Calculated properties

Q: What does r2SCAN give for an O vacancy (charge +1; the missing O was bonded to 1 In, 1 Ga and 2 Zn; nearest metals Ga at 1.6 Å, Zn at 1.9 Å, Zn at 2.3 Å, In at 2.7 Å and Ga at 3.5 Å) in amorphous InGaZnO_x (In/Ga/Zn molar ratio 1/3/2) (remark: not checked against measurements; a learned potential made the glass; this form is never the stable one in HSE06)?
A: The standard deviation of the whole ESR pattern from In, Ga and H hyperfine splittings is 109.8 mT, the standard deviation of the whole ESR pattern from In, Ga and H hyperfine splittings (without the nucleus that adds most) is 7.3 mT and the participation ratio of the spin (as a share of a cell of about 170 atoms) is 0.032.

Q: What does LAK on r²SCAN geometries give for an O vacancy (charge +1; the missing O was bonded to 4 In; nearest metals In at 2.2 Å, In at 2.3 Å, In at 2.3 Å, Ga at 3.3 Å and Ga at 3.6 Å) in amorphous In-Ga oxide (In:Ga = 1:2) (remark: not checked against measurements; a learned potential made the glass; it may ionize in a larger cell; this form is never the stable one in HSE06)?
A: The standard deviation of the whole ESR pattern from In, Ga and H hyperfine splittings is 277.5 mT, the standard deviation of the whole ESR pattern from In, Ga and H hyperfine splittings (without the nucleus that adds most) is 124.1 mT and the participation ratio of the spin (as a share of a cell of about 180 atoms) is 0.067.